First-principles data

| Compound | Symmetry | Case | Method | Remark | Calculated band gap [eV] |
|---|---|---|---|---|---|
| ScPtGe | Pnma, #62 | (001) slab, 14.8 Å thick layer | HSE03 | - | 0.00 |
| FeSi2 | - | (110)-oriented slab, ~8 Å thick, outermost Fe replaced by Mn | GAM | doubtful | 0.00 |
| CaPdAs2 | Cmcm, #63 | (001) slab, 6.9 Å thick layer | HSE03 | - | 0.00 |
| RuTlTeO6 | P312 | - | HISS | - | 0.00 |
| CoV | Pm-3m, #221 | (110) slab, 12.1 Å thick layer | DFT-r2SCAN | doubtful | 0.00 |
| Ta2NbAl2 | - | (100)-oriented slab, film thickness ~14 Å, plane indexed on the ordered lattice, In replacing the outermost Al atoms | WC | - | 0.00 |
| Co5Pt2 | C2/m | - | N12 | - | 0.00 |
| YAsS | Pnma, #62 | (010) slab, 9.4 Å thick layer | SCAN+rVV10 | - | 0.00 |
| Hf3TaS2Te6 | P2/m, #10 | - | HSE06+D3(BJ) | - | 0.00 |
| HfTiTa2Ge2 | I4mm, #107 | (100) slab, 3.8 Å thick layer | DFT-HSE06 | - | 0.00 |
| Hf4C2AsSe | P-6m2 | - | DFT-r2SCAN | - | 0.00 |
| Ba2CrO3F | P4/nmm | (100) surface, 3.9 Å film | HISS | - | 3.42 |
| MoFe3Si2 | P4/mmm, #123 | - | DFT (LDA) | - | 0.00 |
| TiIrAu | C2/m | (100) surface, 17.4 Å film | DFT-HSE06 | - | 0.00 |
| PtSeO3 | P21/m | - | M06-SX | - | 3.97 |
| HgZnSeTe | P3m1 | (11-20) surface, 4.3 Å film | HISS | - | 2.97 |
| SrPt4Sb4P2 | Cc, #9 | - | DFT-PBEsol | doubtful: the gap is so narrow that the bands may be crossed or inverted | 0.06 |
| MgPt5Al2 | I4/mmm | - | DFT-HSE06 | - | 0.00 |
| Ti2NbGe2 | P4/mbm, #127 | (100) slab, 6.8 Å thick layer | DFT-HSE06 | - | 0.00 |
| TaNbSn | I4mm, #107 | (100) slab, 12.3 Å thick layer | HSEsol | - | 0.00 |
| Ti4MoN4 | I4/m, #87 | (001) slab, 8.4 Å thick layer | r²SCAN+SOC | - | 0.00 |
| ordered Sn0.25Si0.25Ge0.5 | Imm2, #44 | - | DFT-HSE06 | - | 0.27 |
| ScFeAl2 | P4/mmm, #123 | (110) slab, 4.1 Å thick layer | r²SCAN+rVV10 | - | 0.00 |
| HfRe2S3Se2Te | Cm, #8 | - | DFT-HSE06 | - | 0.80 |